1. Nb3Ta2Mo in Amm2: DFT-PBEsol (remark: without LO-TO splitting) highest phonon wavenumber at q = 0 (without LO–TO splitting) 214 cm-1
2. PbSn4S5 in R-3m: DFT-PBEsol (remark: without LO-TO splitting) highest phonon wavenumber at q = 0 (without LO–TO splitting) 230 cm-1